| Formula | Space group | System | Functional | Remark | Result |
|---|---|---|---|---|---|
| rhombohedral Pb$_2$CdSnSe$_4$ | R3m, rhombohedral | - | r2SCANh | - | calculated VBM–CBM gap 0.86 eV |
| MnIr2Al | P4/mmm | - | LDA | - | calculated VBM–CBM gap 0.00 eV |
| orthorhombic TaNb$_2$WSe$_8$ | Imm2, orthorhombic | - | rev-vdW-DF2 | - | cell volume per atom 21.3 A^3/atom |
| hexagonal Sc$_3$CoAl | P6$_3$/mmc, hexagonal | - | PBEsol | - | enthalpy of formation -0.27 eV atom⁻¹ |
| monoclinic IrSnSe$_4$ | P2/m, monoclinic | - | rev-vdW-DF2 | without LO-TO splitting | highest phonon wavenumber at q = 0 (without LO–TO splitting) 210 1/cm |
| HfRhPtZn | I-4m2 | - | PET-OMat-S (machine-learned potential) | - | K$_0$ 183 GPa |
| Ni4Ru2WNbSi10 | #5 | at 1.5 GPa | r2SCAN | - | calculated VBM–CBM gap 0.00 eV |
| monoclinic Pb$_2$ZrSnO$_6$ | Pm, monoclinic | -0.75% biaxial strain parallel to (001) | HSE06@PBE | - | calculated VBM–CBM gap 3.66 eV |